Simulation summary

formula & system & theory & remark & initial-state Bader charge of Ru (no core hole) [e] & Bader atomic charge q(Ru) in the core-hole final state, hole charge counted [e] \\
\hline
clean Ru(0001) surface & surface Ru atom (bonded to 9 Ru, and to C and Ru of the adsorbate; 0.1 Å above the adsorbate-free surface's top heavy atom) beside intact adsorbed RuCp2, surface coverage 0.99 nm⁻² & r²SCAN on r²SCAN+rVV10 geometries & partly dissociated, with a bond stretched by over 18% & 0.08 & -0.22 \\